Calculated properties

| compound | space group | system | theory | remark | surface energy [J/m2] |
|---|---|---|---|---|---|
| F1 O2 V1(10-1) surface | C2/c | - | r²SCAN+U+rVV10 | may be polar | 1.4 |
| RbCoSe2 | C2/c | (110) surface | r²SCAN+rVV10 | - | 0.2 |
| Ag2 O11 Ta4(10-14) surface | R-3c | - | r²SCAN+rVV10 | - | 1.4 |
| Ga2 La1 Ni1(111) surface | Cmcm | non-spin-polarized | r2SCAN | - | 1.2 |
| Os2 P2 Th1(113) surface | Pnma | - | r2SCAN | - | 1.7 |
| Os1 Re3 Y1 Zr1(10-11) surface | P63mc | - | r2SCAN | - | 2.7 |
| Ti2Mo3S | P4/nmm | (001) surface | rev-vdW-DF2 | - | 0.3 |
| Na3LiMo6Se8 | P-1 | (001) surface | r2SCAN | - | 0.3 |
| Ag1 Cu1 S4 Si1 Zn1(112) surface | I-4 | - | r2SCAN | - | 0.6 |
| Au3 Te4 Tl4(40-1) surface | C2/m | - | r²SCAN+rVV10 | perhaps lowered by a distortion | 0.3 |
| O1 Si1 Zr1(101) surface | P4/nmm | - | r2SCAN | - | 1.1 |
| S1 Te1 W1(0001) surface | P63mc | - | r2SCAN | may be polar | 0.1 |
| Nb1 Ru1 Ta2(111) surface | Fm-3m | - | r2SCAN | - | 3.1 |
| C1 Y2(10-14) surface | R-3m | - | PBEsol | - | 1.0 |
| La2 Mg1 O2 Se2(104) surface | P42/nmc | - | r²SCAN+rVV10 | - | 0.8 |
| Bi1 Cs3 O1(0001) surface | P31 | - | r²SCAN+rVV10 | may be polar | 0.2 |
| O6 Tl1 U1 V1(100) surface | P21/c | a different cut | r2SCAN | - | 0.2 |
| Fe1 Tc1 Ti2(01-18) surface | R-3m | - | r2SCAN | - | 2.5 |
| K4 Mo14 N21(0001) surface | R3 | - | r2SCAN | - | 0.7 |
| Co4 W1 Zr1(211) surface | F-43m | - | r2SCAN | - | 2.6 |
| Al3VO6 | R3 | (01-12) surface | r²SCAN+U | - | 1.7 |
| Os1 Sb1 Se1(010) surface | P21/c | - | r²SCAN+rVV10 | - | 1.4 |
| B1 Fe1(310) surface | Pnma | - | r2SCAN | - | 2.4 |
| Hf1 Ru2 Sc1(211) surface | Fm-3m | - | r2SCAN | - | 2.5 |